{"compound": "near-interface Si dangling bond with three Si back-bonds at HfSiO4/Si(001)", "system": "0.6 Å into the Si from interface 1, the upper (001) face of Si against HfSiO4, total charge 0, reaction: Si-H + H′2 → Si-H′ + HH′", "method": "r²SCAN+rVV10", "remark": "one path at one site in one model; the same calculation in HSE06 missed its lab check", "ΔE‡ (forward) [eV]": 1.55, "E_TS − E_FS [eV]": 1.55, "energy of the final state relative to the initial state [eV]": 0.00}
{"compound": "rutile SnO2", "system": "zinc–vacancy complex (ZnSn–VO), charge +1, spin 1/2, about Cs symmetry, nucleus: Sn with 5 O at 1.95 to 2.04 Å, 3.93 Å from the atom with the most spin", "method": "DFT-HSE06", "remark": "the isotropic part lacks core polarization", "A(¹¹⁹Sn) principal value (smallest in magnitude) [MHz]": 10.1, "principal ¹¹⁹Sn hyperfine coupling constant of intermediate magnitude [MHz]": 10.8, "largest-magnitude ¹¹⁹Sn A-tensor principal component [MHz]": 11.2}
{"compound": "gas-phase ligand exchange AlH(CH3CH(CH3)O)(CH3) + AlH3 → AlH2(CH3CH(CH3)O) + AlH2(CH3)", "method": "ωB97M-V//ωB97X-D3(BJ)", "remark": "not checked against measurements", "enthalpy change from reactants to products at 298 K [kJ/mol]": 3.0, "reaction Gibbs free energy (T = 100 °C, p = 1 bar) [kJ/mol]": -5.5, "reaction Gibbs free energy (T = 200 °C, p = 1 bar) [kJ/mol]": -8.3, "reaction Gibbs free energy (T = 300 °C, p = 1 bar) [kJ/mol]": -11.1, "reaction Gibbs free energy (T = 400 °C, p = 1 bar) [kJ/mol]": -14.0}
{"compound": "single O vacancy near where Al2O3 meets the As-terminated (001) face of In0.5Ga0.5As", "system": "1.8 Å into the amorphous Al2O3 from interface 1, the upper As-terminated (001) face of In0.5Ga0.5As against Al2O3, total charge +2, reaction: H in the O vacancy + H on a nearby anion → the vacancy + H2", "method": "HSE06 + transition-state theory with a kT/h prefactor", "remark": "one path at one site in one model; the H2 is bound to the site; the reactants have a lower arrangement; not checked against measurements", "lg(k_f/s⁻¹), ZPE-corrected, at 125 °C": 7.1, "lg(k_f/s⁻¹), ZPE-corrected, at 400 °C": 9.7}
{"compound": "β-Ga2O3", "space_group": "C2/m", "system": "Ca on Ga's site next to a vacancy of O, charge +2, spin 1/2, on the Ga site with 4 O at a mean 1.84 Å and the O site with 3 Ga at a mean 1.91 Å, about C1 symmetry, nucleus: O with 3 Ga at 1.86 to 1.90 Å, 2.89 Å from the atom with the most spin", "method": "DFT-HSE06", "¹⁷O A-tensor eigenvalue of smallest magnitude [MHz]": 1.58, "principal component of A(¹⁷O) with the second-largest magnitude [MHz]": 1.64, "principal component of A(¹⁷O) with the largest absolute value [MHz]": -13.8, "core-polarisation term of the isotropic ¹⁷O HFCC [MHz]": 4.16}
{"compound": "the reaction Pt(CH2CHCH2)* + O* → Pt(CH2CHCH)* + OH* on Pt(111)", "method": "harmonic transition-state theory on RPBE//rev-vdW-DF2", "log10 of the forward rate constant in site⁻¹ s⁻¹ at 200 °C and unit coverages": -1.0, "log10 of the forward rate constant in site⁻¹ s⁻¹ at 300 °C and unit coverages": 1.4, "log10 of the forward rate constant in site⁻¹ s⁻¹ at 400 °C and unit coverages": 3.2, "log₁₀(k_−1/s⁻¹), reverse step, per site with θ = 1 for each reacting adsorbate, T = 300 °C": 5.3}
{"compound": "Pd at the coincidence interface of Cu(001) with TiN(001)", "system": "one solute atom per 0.83 nm², matched at 13:9 surface cells, rotated by 33.7°, TiN strained by 1.5% and 1.5%", "method": "DFT-r2SCAN", "remark": "not checked against measurements; an idealized interface, with no sites tried inside the TiN", "free-surface segregation energy, solute on the TiN fracture surface, referenced to a substitutional site in bulk copper (negative if bound) [eV]": 1.82}
{"compound": "ScF3(100) at its fivefold site", "system": "ligand transfer F* + GaCl3 → Cl* + GaFCl2, which hands Cl to a top Sc atom (originally bonded to 5 F), 1.62 nm² cell", "method": "r²SCAN+rVV10", "ZPVE correction to the adsorption energy before reaction [eV]": 0.04, "zero-point energy correction to the reaction energy, from separated reactants to separated products [eV]": 0.00}
{"compound": "wet acid-etch step hydrolysing the Zr-O bond of ZrF3-OSi(OH)3, a cluster model of Zr silicate, with H3O⁺ in water", "system": "hydrolytic pathway, 1 M etchant, 3 added explicit waters", "method": "PBE0-D3(BJ)/SMD//B3LYP-D4", "remark": "this method missed its lab check; includes the metal's uptake of water; the metal may hold too few waters; forms with a further bridge, which can be much lower, were left out", "G_rel of the reactant complex (RC) at 25 °C, with the infinitely separated reactants set to zero [kJ/mol]": -29.4, "transition-state Gibbs energy with respect to the separated reactants (Zr–O scission, 25 °C) [kJ/mol]": -3.3, "G_rel of the product complex (25 °C, reference: infinitely separated reactants) [kJ/mol]": -36.7}
{"compound": "a-In-Ga-O (cation ratio In:Ga = 1:5)", "system": "O atom (neighbours Ga at 1.81 Å (which has 4 O), In at 2.18 Å (6 O), In at 2.32 Å (5 O); 3.13 Å from the defect) at an O vacancy holding one H (charge -1; as H on metal; the missing O was bonded to 1 In and 2 Ga; nearest metals Ga at 1.7 Å, In at 1.9 Å, Ga at 2.1 Å, Ga at 3.1 Å and Ga at 3.6 Å)", "method": "LAK ΔSCF on r²SCAN geometries", "remark": "not checked against measurements; a learned potential made the glass; metals trap two of the electrons, and in HSE06 such forms are almost never as stable as charge +1; without the cell's charged background, about 0.2 eV higher per unit of positive charge", "O 1s core-level binding energy shift relative to the O average in the defect-free film [eV]": -0.94}
{"compound": "cubic In2O3", "system": "gallium–zinc complex (GaIn–ZnIn), charge 0, spin 1/2, on the In site with 6 O at a mean 2.18 Å and the In site with 6 O at a mean 2.19 Å, about C1 symmetry, nucleus: In with 6 O at 2.13 to 2.21 Å, 2.21 Å from the atom with the most spin", "method": "DD-PBE0 on HSE06 geometries", "remark": "a lower, rearranged state exists", "C_Q(¹¹⁵In) [MHz]": -140, "local spin population from Voronoi analysis [electrons]": -0.008}
{"compound": "thermal atomic layer deposition of NiSi on NiSi(010) (Ni/Si-terminated, axes b < a < c), first dose Ni(CH2CHCH2)2, second dose SiH4", "system": "doses: 10 Pa for 2 s then 100 Pa for 10 s, with 5 s purges", "method": "a mean-field microkinetic model on r²SCAN+rVV10//rev-vdW-DF2 (worse than guessing on published processes)", "remark": "this model missed its lab check; growth from the precursor alone may be false; the precursor already loosens a ligand as it lands; the model has no sink for the precursor's carbon, so any that stays limits growth; saturation is unsure, as dense layers rebuild the surface; self-limited growth, off the film's composition, with solid SiC favoured", "net growth per cycle of nickel at a deposition temperature of 100 °C [atoms/nm²]": 3.9, "net growth per cycle of silicon at a deposition temperature of 100 °C [atoms/nm²]": 7.8}
{"compound": "Si–O bond cleavage in Si(OH)3-OSi(OH)2F (a cluster model of SiO2) by HF in aqueous solution", "system": "3 extra explicit H2O, [etchant] = 1 M, associative pathway", "method": "r²SCAN-D4/SMD//B3LYP-D4", "remark": "this method missed its lab check", "Gibbs energy of activation at 25 °C taken as the largest increase from the reactants or any preceding minimum [kJ/mol]": 38.1, "base-10 logarithm of the per-bond Eyring rate in s⁻¹ at 25 °C and an etchant concentration of 1 mol L⁻¹": 6.1}
{"compound": "isolated slab of 6 cation layers cleaved from bulk brookite TiO2 parallel to (001)", "system": "1 O removed from each face of the 50 Å² slab cell with 2 Cl added for each one, indexed using cell edges of 9.2, 5.4 and 5.1 Å", "method": "r²SCAN+rVV10", "remark": "not checked against measurements", "cation Bader charge averaged over cation layer 1 on both sides (layer 1 = outermost) [e]": 2.25, "cation Bader charge averaged over cation layer 2 on both sides (layer 1 = outermost) [e]": 2.34, "cation Bader charge averaged over cation layer 3 on both sides (layer 1 = outermost) [e]": 2.35}
{"compound": "YAG (Y3Al5O12)", "system": "calcium-on-aluminum substitution (CaAl), substitutional site 16a, coordination number 6 with O ligands, mean bond length at the site 1.92 Å", "method": "r²SCAN with HSE06 band edges + a polaron self-interaction correction", "remark": "a charge may not be stable; such peaks were too low in GaN; this method missed its lab check on levels", "vertical emission energy for radiative electron capture by the 0 state [eV]": 3.66}
{"compound": "α-quartz SiO2", "space_group": "P3221, No. 154", "system": "sulfur–copper complex (S_O–Cu_i), charge 0, spin 1/2, about C1 symmetry, nucleus: O with 2 Si at 1.62 to 1.63 Å, 4.48 Å from the atom with the most spin", "method": "r²SCAN on HSE06 geometries", "remark": "this charge is never the stable one; in a test radical the isotropic part was over 25% off the all-electron value", "isotropic ¹⁷O hyperfine constant A_iso [MHz]": -6.69, "anisotropic ¹⁷O hyperfine coupling constant b (A∥ = a + 2b) [MHz]": -2.45}